* Al(iPr-amd)Cl adsorbed on Al-terminated Ni2Al3(10-11), iPr-amd: N,N'-diisopropylacetamidinate: rev-vdW-DF2 shortest bond from adsorbate Al to surface Al 2.52 Å, shortest bond from adsorbate C to surface Al 2.08 Å, shortest bond from adsorbate N to surface Al 2.02 Å, Al-C bond length within the adsorbate 2.50 Å, longest C-C bond length within the adsorbate 1.53 Å, Al-N bond length within the adsorbate 1.97 Å